PdCa$_{3}$O$_{4}$ (#71)
functional: r2SCAN+rVV10
formation energy: -2.60 eV per atom

Lu4RuOs (P4/mmm)
functional: r2SCAN meta-GGA
formation energy: -0.39 eV per atom

Au$_{2}$SrGeS$_{4}$ (#23)
functional: DFT (PBE)
formation energy: -0.71 eV per atom

SnP2S6 (Pnn2)
functional: r2SCAN+rVV10
formation energy: -0.33 eV per atom

K$_{2}$C$_{2}$O$_{4}$ (#65)
functional: r2SCAN meta-GGA
formation energy: -1.67 eV per atom
experiment: K2C2O4 (phase not stated): formation enthalpy -1346 kJ/mol (298 K)

IrSrSb (#198)
functional: r2SCAN meta-GGA
formation energy: -0.70 eV per atom

Pb$_{2}$OSe (#129)
functional: r2SCAN+rVV10
formation energy: -0.88 eV per atom

WO$_{2}$Cl$_{2}$ (#9)
functional: HSE06+D3
formation energy: -1.60 eV per atom
experiment: WO2Cl2 (phase not stated): formation enthalpy -791 kJ/mol (single crystal)

ZnHgS$_{2}$ (#26)
functional: r2SCAN+rVV10
formation energy: -0.57 eV per atom

HgPb (P4/mmm)
functional: r2SCAN meta-GGA
formation energy: 0.04 eV per atom

Ti$_{6}$Li$_{2}$O$_{13}$ (#12)
functional: HSE06 hybrid DFT
formation energy: -3.06 eV per atom

Sn$_{2}$InTlS$_{4}$ (#10)
functional: r2SCAN+rVV10
formation energy: -0.45 eV per atom

WTaNaO$_{6}$ (#146)
functional: r2SCAN meta-GGA
formation energy: -2.62 eV per atom

PaZrTc2 (Fm-3m)
functional: r2SCAN meta-GGA
formation energy: -0.34 eV per atom

ScHgKSe$_{3}$ (#63)
functional: r2SCAN+rVV10
formation energy: -1.28 eV per atom

KTb2CuS4 (Cmcm, No. 63)
functional: r2SCAN meta-GGA
formation energy: -1.94 eV per atom